{"compound": "Ca2ZnTe3", "space_group": "Immm", "method": "PBEsol", "theoretical smallest direct gap [eV]": 0.795}
{"compound": "wurtzite-derived Zn2PN3", "system": "uniaxial strain ∥ [100]: +2.4%", "method": "DD-r²SCANH", "theoretical smallest direct gap [eV]": 5.422}